formula & method & remark & log10 of the backward rate constant in s⁻¹ (300 °C, per site at unit coverages) \\
\hline
the reaction SiFI2* → SiI2* + F* on Si-terminated C49-TiSi2(021) (axes a < c < b) & harmonic transition-state theory on r2SCAN+rVV10//rev-vdW-DF2 & the same calculation in rev-vdW-DF2 missed its lab check on barriers; an adsorbate has partly split; the surface itself rearranges; only an estimate, as no saddle converged & 4.7 \\
the reaction Al(CH3)2Cl* + CuI* → Al(CH3)2ClI* + Cu* on Al-terminated θ-CuAl2(001) & harmonic transition-state theory on r2SCAN+rVV10//rev-vdW-DF2 & the same calculation in rev-vdW-DF2 missed its lab check on barriers; the surface itself rearranges; only an estimate, as no saddle converged & 8.3 \\